Calculated properties

Ti3Pd2Zn (Pmmm) | r2SCAN | net magnetization 0.00 μB per atom
Ba₃InRh₂O₉ (P6₃/mmc) | r2SCAN | net magnetization 0.00 μB per atom
BaMg₂Ni₉ (R3̄m) | r2SCAN | net magnetization 0.31 μB per atom
La₃Fe₄Ga₄ (I4̄3m) | r2SCAN | net magnetization 0.00 μB per atom
K₂Cd₂F₇ (Cmmm) | r2SCAN | net magnetization 0.09 μB per atom
V2CuGa (P4/mmm) | r2SCAN | net magnetization 0.00 μB per atom
TiFeCo₄ (F4̄3m) | r2SCAN | net magnetization 1.42 μB per atom
Li₄AlRuO₆ (C2) | r2SCAN | net magnetization 0.00 μB per atom
KPuBr₆ (R3̄) | r2SCAN+rVV10 | net magnetization 0.00 μB per atom
V₅In (Cmmm) | r2SCAN | net magnetization 0.00 μB per atom
La5YMg6 (Cmmm) | r2SCAN | net magnetization 0.01 μB per atom
FeNi₂Zn (Pmmm) | r2SCAN | net magnetization 1.01 μB per atom
Ba2In (I4/mmm) | r2SCAN | net magnetization 0.00 μB per atom
SrFeIrO₅ (P1̄) | r2SCAN+U | net magnetization 0.00 μB per atom
Zr8S3 (C2/m) | r2SCAN | net magnetization 0.03 μB per atom
CsCu₂TcI₈ (C2/m) | r2SCAN+U+rVV10 | net magnetization 0.00 μB per atom
Fr₂PuO₄ (I4/mmm) | r2SCAN | net magnetization 0.00 μB per atom
Ca₂YCu (P4mm) | r2SCAN | net magnetization 0.13 μB per atom
KMn3FeO8 (Cm) | r2SCAN+U | net magnetization 0.00 μB per atom
Cs₂Ce₂ZrSe₆ (C2/m) | r2SCAN+rVV10 | net magnetization 0.00 μB per atom
SrBi₂IrO₆ (P2₁/c) | r2SCAN | net magnetization 0.00 μB per atom
ScTi₂VO₆ (P1) | r2SCAN+U | net magnetization 0.00 μB per atom
NiFeBr6 (C2/m) | r2SCAN+U+rVV10 | net magnetization 0.00 μB per atom
GdNpRu₂ (P4/mmm) | r2SCAN | net magnetization 2.46 μB per atom